At the r2SCAN level, Cu on Ga's site in zinc-blende GaP (space group F-43m) (charge -2) shows a q_Bader(P) averaged over 4 atoms 2.3 Å from the defect center of -0.72 e and a q_Bader(Ga) averaged over 12 atoms 3.8 Å from the defect center of 0.78 e.